r2SCAN meta-GGA run on InBSb₂ (space group R3m), at 3 GPa finished: density of electronic states g(E) within roughly 0.2 eV on either side of the Fermi level = 0.178 states/eV per atom, mean magnitude of the group velocity on the Fermi surface = 4.403 10⁵ m/s
r2SCAN meta-GGA run on TaRuAlCo (space group Pmmm) finished: density of electronic states g(E) within roughly 0.2 eV on either side of the Fermi level = 0.376 states/eV per atom, mean magnitude of the group velocity on the Fermi surface = 4.098 10⁵ m/s, spin polarisation of the electronic states near the Fermi level = 89.26 %, largest single-site spin moment (m_max) = 1.173 μB
DFT-LDA run on ordered Ta₀.₅Nb₀.₅ZrSi₂ (space group Pmmm) finished: density of electronic states g(E) within roughly 0.2 eV on either side of the Fermi level = 0.539 states/eV per atom
DFT-LDA run on SrCd (space group R-3m) finished: density of electronic states g(E) within roughly 0.2 eV on either side of the Fermi level = 0.777 states/eV per atom